Simulation summary

According to RPA@r2SCAN, YSc2GaN4 (space group Pmmm) has a ΔH_f of -1.49 eV/atom.